DFT results

At the r²SCAN level, NaRbSiO3 [P21] shows a largest coupling of a longitudinal thickness vibration of 3.1 %, a largest longitudinal piezoelectric stress coefficient of 0.37 C/m², a largest transverse coefficient e31,f of a clamped film of 0.75 C/m², a hydrostatic piezoelectric coefficient of 0.2 pC/N and a least principal strain coefficient in a field along the polar axis of -0.7 pC/N.
At the r²SCAN level, Na2CdSnS4 (sodium cadmium tin sulfide) [Pc] shows a largest coupling of a longitudinal thickness vibration of 8.9 %, a largest longitudinal piezoelectric strain coefficient of 29.2 pC/N, a largest longitudinal piezoelectric stress coefficient of 0.51 C/m², a largest transverse coefficient e31,f of a clamped film of 0.65 C/m², a largest longitudinal piezoelectric voltage coefficient of 341.5 mV m/N and a largest harvesting figure e31,f²/ε of 6.0 GPa.
According to r²SCAN, Li4H3F [P3m1] has a largest coupling of a longitudinal thickness vibration of 33.6 %, a largest longitudinal piezoelectric strain coefficient of 61.1 pC/N, a largest longitudinal piezoelectric stress coefficient of 1.06 C/m², a largest transverse coefficient e31,f of a clamped film of 1.18 C/m², a largest longitudinal piezoelectric voltage coefficient of 417.4 mV m/N and a largest harvesting figure e31,f²/ε of 15.6 GPa.
According to r²SCAN, Hf3GeO8 [P1] has a largest coupling of a longitudinal thickness vibration of 5.8 %, a largest longitudinal piezoelectric strain coefficient of 11.0 pC/N, a largest longitudinal piezoelectric stress coefficient of 1.75 C/m², a largest transverse coefficient e31,f of a clamped film of 2.07 C/m², a largest longitudinal piezoelectric voltage coefficient of 68.2 mV m/N and a largest harvesting figure e31,f²/ε of 27.8 GPa.